Within SevenNet-l3i5 (machine-learned potential), Ga2AlSbAs2 (space group I-4m2) is found to have an energy of formation of -0.3 eV/atom.
PtAu (space group P-6m2) was studied in EAM (force field), where its volume equals 16 Å³/atom.